Computed values

formula & system & method & remark & result \\
\hline
gaseous SeOBr⁻ & triplet, anion of: bromooxoselenium & ωB97X-D3(BJ) & a ground state's spin is unsure & Se-O distance 1.657 Å; Se-Br distance 3.043 Å; Br-Se-O angle 180 degrees \\
gaseous Se(OH)2⁻ & doublet, anion of: dihydroxoselenium & ωB97X-D3(BJ) & - & Se-O distance (center to ligand) 2.009 Å; O-Se-O angle 159 degrees \\
gaseous SeO2 & name: selenium dioxide & ωB97X-D3(BJ) & - & Se-O distance (center to ligand) 1.594 Å; O-Se-O angle 114 degrees \\
gaseous SeO2F2⁻ & doublet, anion of: difluorodioxoselenium & ωB97X-D3(BJ) & - & Se-O distance (center to ligand) 1.611 Å; Se-F distance (center to ligand) 1.896 Å; F-Se-F angle 142 degrees; F-Se-O angle 100 degrees; O-Se-O angle 116 degrees \\
gaseous SeO2Cl⁻ & singlet, anion of: chlorodioxoselenium & ωB97X-D3(BJ) & - & Se-O distance (center to ligand) 1.619 Å; Se-Cl distance 2.431 Å; Cl-Se-O angle 102 degrees; O-Se-O angle 111 degrees \\